LAK on r2SCAN geometries predicts that a Zn atom (bonded to 4 O; 3.52 Å from the defect) at an O vacancy (charge 0; the missing O was bonded to 1 In, 2 Ga and 1 Zn; nearest metals Ga at 1.7 Å, Zn at 1.8 Å, In at 2.4 Å, Ga at 2.5 Å and Ga at 3.4 Å) in a-InGaZnO4 (low density, 5.53 g/cc) (remark: such values missed their lab check; a learned potential made the glass) has a C_Q (e²qQ/h) of ⁶⁷Zn of -24.7 MHz.